DFT results

We ran HSE06 ΔSCF on r2SCAN+rVV10 geometries on a surface Hf atom (bonded to 6 O, and to F of the adsorbate; 3.3 Å below the adsorbate-free surface's top heavy atom; one of 2 alike) beside reacted F2 (split into 2 × F (on Hf)) on amorphous HfO2 with 6.7 OH per nm² (coverage 0.84 per nm²) (remark: its lab check passed, but had no case like this; one small patch, and a learned potential made the glass; other products may be lower; less sure for a transition metal in a compound) and found that its Hf 4f7/2 binding energy shift relative to the substrate peak is 0.35 eV.

We ran HSE06 ΔSCF on r2SCAN+rVV10 geometries on a Hf atom (in C9H16HfN2; bonded to 2 N and 5 C, and to O of the surface) of the adsorbed product of the step O-Hf(C5H5)(NMe2)2* + H → O-Hf(C5H5)(NMe2)(NMeCH2)* + H2 (earlier: HfCp(NMe2)3 binds at O-H and loses NMe2 as HNMe2) on α-cristobalite SiO2(101) with 4.9 single silanols per nm² (coverage 0.61 per nm²) (remark: not checked against measurements; the product may have lower forms; less sure for a transition metal in a compound) and found that its shift in Hf 4f7/2 binding energy from that of Hf bound to 3 N and 5 C in tris(dimethylamido)cyclopentadienylhafnium vapour is 0.71 eV.